Simulation summary

siloxane-terminated α-quartz SiO<sub>2</sub>(0001) surface, surface Si atom (bonded to 3 O, and to Cl of the adsorbate; 0.6 Å below the adsorbate-free surface's top heavy atom) beside the adsorbed product of the step HfCl4 → HfCl3* + Cl*, θ = 0.70 nm⁻² / r2SCAN+rVV10 (remark: the product may have lower forms) / smallest bond length d(Si–O) 1.61 Å / longest Si–O bond length 1.63 Å / bond length between surface Si and adsorbate Cl 2.03 Å